{"formula": "SiHCl2 adsorbed on Ni-terminated δ-Ni2Si(100) (axes b < a < c) precovered with 22.9 Ni per nm²", "case": "1.05 nm² cell", "xc": "rev-vdW-DF2", "minimum bond length from adsorbed-species chlorine to surface nickel [Å]": 2.27, "minimum bond length from adsorbed-species silicon to surface nickel [Å]": 2.22, "minimum bond length from adsorbed-species hydrogen to surface nickel [Å]": 1.55, "longest chlorine-silicon bond length in the adsorbate [Å]": 2.33, "d_Si–H of the adsorbed species [Å]": 1.75}